* wurtzite indium mononitride, silicon incorporated on the nitrogen sublattice (SiN): DD-RSH-CAM (remark: this charge state isn't settled) off-center displacement of Si (charge state +4) 2.50 Å